Calculated properties

formula, symmetry, theory, remark, polycrystalline shear modulus in the Voigt-Reuss-Hill approximation [GPa], E_Hill [GPa], elastic stiffness c11 [GPa], elastic stiffness c12 [GPa], elastic stiffness c13 [GPa], elastic stiffness c33 [GPa]
BeFeNi2, P4/mmm, SevenNet-0 (machine-learned potential), -, 28.71, 80.99, 203.7, 102.2, 136.5, 208.4
Cd2STe, P3m1, DFT-PBEsol, doubtful, 12.76, 35.17, 64.99, 42.49, 34.75, 78.86